First-principles data

According to PBEsol+DMFT, Nb4CN2 [I-4m2] has a largest lasting moment of a d shell in the paramagnet of 0.109 μB, a largest instantaneous moment of a d shell of 1.663 μB and a mass enhancement of the quasiparticles of 1.093.
According to rev-vdW-DF2, Au2CaSiSe2Te2 [C2] (remark: doubtful: the cell's symmetry or starting geometry may have kept it from a lower structure) has a formation energy of -0.4 eV/atom.
According to mBEEF, orthorhombic Rh2CdGa3 [Fmmm, No. 69] has a volume of 18 Å³/atom.
At the DFT-LDA level, cubic Ca2AuAs [Fm-3m, No. 225] shows a lowest optical phonon at the zone centre (negative if imaginary) of 62.22 cm⁻¹.
According to WC, trigonal Sc2C [P-3m1, No. 164] (+1% isotropic strain within the (0001) plane) (remark: without LO-TO splitting) has a highest zone-center phonon frequency of 462 cm-1.
At the DFT-LDA level, NbGa [Cmcm] shows a density of states within about 0.2 eV of the Fermi level of 0.265 states/eV per atom and a mean Fermi velocity of 4.345 10⁵ m/s.
According to r2SCAN meta-GGA, monoclinic La2CrMoO8 [C2, No. 5] (uniaxial strain ε = +2% along [001]) (remark: without LO-TO splitting) has a highest zone-center phonon frequency of 887 cm-1.
According to HSE06 hybrid DFT, tetragonal Li5PS [P4/mmm, No. 123] (uniaxial strain ε = +0.8% along [001]) has a computed band gap of 2.1 eV.